Simulation summary

MgV4GaC2 (P-6m2), (11-20) surface, 4.4 Å film by PBEsol -> work function 3.95 eV
In4P3As(11-20) (No. 160), 6.3 Å thick film by PBEsol+D3(BJ) (remark: doubtful: it includes the strain energy of another functional's geometry) -> surface energy 0.93 J/m2
InGa5P2As4 (No. 25), neutral P_As (site 3 of 4), 24-atom supercell, referenced to the pure elements by PBEsol -> formation energy -0.14 eV
Ba4SbTe2Cl(100) (No. 139), 6.9 Å thick film by PBEsol -> electron affinity 2.52 eV